Computed values

[HISS] monoclinic HfO2 (P21/c), La on Hf's site next to Zr on Hf's site, net spin 3 μB at charge +2 and 2 μB at charge +1 (remark: the host also self-traps holes; from an extrapolated curve; such barriers missed their lab check, and real ones can be far lower): classical barrier to hole trapping by the defect in charge state +1, from configuration-coordinate curves = 0.07 eV, Eb (Marcus), hole capture, q = +1 = 0.08 eV
[DD-r2SCAN] zinc-blende GaP (F-43m), Hf on Ga's site, net spin 0 μB at charge +1 and 1 μB at charge 0 (remark: from an extrapolated curve; such barriers missed their lab check, and real ones can be far lower): classical barrier for electron capture at charge state +1 (configuration-coordinate diagram) = 1.31 eV